First-principles data

Q: What does rVV10 give for Mo<sub>2</sub>S<sub>8</sub>SnTi [#10]?
A: The density of states within about 0.4 eV of the Fermi level is 0.570 states/eV per atom, the spin polarisation near the Fermi level is 7.95 %, the shear modulus (Hill average) is 25.86 GPa, the Young's modulus (Hill average) is 63.80 GPa, the highest zone-centre vibration of the computed cell is 345.5 cm⁻¹ and the largest spin moment on one atom is 0.864 μB.

Q: What does DFT (PBEsol) give for Cd<sub>2</sub>HgMg<sub>2</sub>Te<sub>5</sub> [#44] (+1.6% (100) biaxial strain)?
A: The lowest optical phonon at the zone centre (negative if imaginary) is 23.60 cm⁻¹.

Task: estimate the r2SCANh result for AlBN<sub>2</sub> [#26].
Answer: computed smallest direct gap 6.013 eV

Task: estimate the rev-vdW-DF2 result for AuGe<sub>4</sub>Ni<sub>4</sub>PdRh<sub>2</sub> [#107] (+1.6% (001) biaxial strain).
Answer: density of states within about 0.4 eV of the Fermi level 0.354 states/eV per atom

Task: estimate the DFT (PBEsol) result for AsCdRb [#129].
Answer: volume 28.7 Å³ per atom

Q: What does HSEsol give for AuPdTi [#107]?
A: The volume is 15.4 Å³ per atom.

Q: What does DFT (r2SCAN) give for Au<sub>4</sub>Nb [#87]?
A: The lattice constant a is 6.409 Å, the lattice constant c is 4.237 Å, the density is 16.81 g/cm³, the mean distance to the nearest neighbour is 2.844 Å and the mean distance from Au to its 12 nearest neighbours is 2.913 Å.

Q: What does TPSS give for AgTaTiW [#99]?
A: The density of states within about 0.2 eV of the Fermi level is 0.989 states/eV per atom and the mean Fermi velocity is 3.254 10⁵ m/s.

Q: What does DFT (PBEsol) give for AsO<sub>8</sub>VY<sub>2</sub> [#119]?
A: The shear modulus (Hill average) is 53.75 GPa, the Young's modulus (Hill average) is 142.6 GPa, the elastic constant C11 is 243.8 GPa, the elastic constant C12 is 46.22 GPa, the elastic constant C13 is 90.27 GPa and the elastic constant C33 is 318.9 GPa.

Q: What does rSCAN give for Ge<sub>4</sub>Si<sub>3</sub>Sn [#156] (P = 1.5 GPa)?
A: The density of states within about 0.2 eV of the Fermi level is 0.077 states/eV per atom.

Task: estimate the PET-OMat-S (machine-learned potential) result for Hg<sub>7</sub>S<sub>4</sub>Se<sub>3</sub> [#160] (remark: without LO-TO splitting).
Answer: top optical phonon 257 cm⁻¹

Task: estimate the LDA+U result for L21 Cu<sub>2</sub>InSc.
Answer: density of states within about 0.2 eV of the Fermi level 0.357 states/eV per atom and mean Fermi velocity 6.009 10⁵ m/s

Q: What does r2SCAN+rVV10 give for CuSSe<sub>2</sub>SnY [#9] (+2.4% (100) biaxial strain)?
A: The energy relative to the unstrained cell is 7.900 meV/atom and the mean in-plane stress, positive in tension is 2.171 GPa.

Q: What does DFT (r2SCAN) give for ZnS [P3m1] (-0.5% biaxial strain in the (10-10) plane)?
A: The lowest optical phonon at the zone centre (negative if imaginary) is 33.58 cm⁻¹.

Task: estimate the rev-vdW-DF2 result for Au<sub>10</sub>CrMo [#12].
Answer: density of states within about 0.4 eV of the Fermi level 0.641 states/eV per atom, spin polarisation near the Fermi level 18.48 % and largest spin moment on one atom 3.563 μB

Task: estimate the r2SCAN+D3(BJ) result for Au2ZrAl [P4/mmm].
Answer: energy of formation -0.52 eV per atom

Q: What does HSE06+BSE give for Ga3AlN4 [Amm2] (+3% uniaxial strain along [001], other dimensions held)?
A: The refractive index at 589 nm with excitons is 2.435.

Task: estimate the HISS result for InLi<sub>2</sub>Pd [#216].
Answer: computed band gap 0.00 eV

Q: What does GFN1-xTB (tight binding) give for Se<sub>3</sub>Zr [#11]?
A: The lowest optical phonon at the zone centre (negative if imaginary) is 47.14 cm⁻¹.

Task: estimate the r2SCAN+D3(BJ) result for As<sub>3</sub>Ga<sub>3</sub>InN [#6] (+1% (010) biaxial strain).
Answer: density of states within about 0.2 eV of the Fermi level 0.037 states/eV per atom, energy relative to the unstrained cell 2.339 meV/atom and mean in-plane stress, positive in tension 1.815 GPa

Task: estimate the rVV10 result for VSCl [C2/m].
Answer: volume 19.0 Å³ per atom

Q: What does hybrid DFT (HSE06) give for TeTi<sub>5</sub> [#12] (using the Zr<sub>5</sub>Te cell parameters) (remark: doubtful: it relaxed to a cell whose proportions differ from the given one's by over 8%)?
A: The computed band gap is 0.00 eV.

Task: estimate the DFT-LDA result for Cl<sub>6</sub>HgSn [#148].
Answer: volume 23.5 Å³ per atom

Q: What does WC give for BrCaNSr [#166]?
A: The computed band gap is 2.15 eV.